Pd6S (space group P21/c) / r2SCAN meta-GGA / cell volume per atom 15 A^3/atom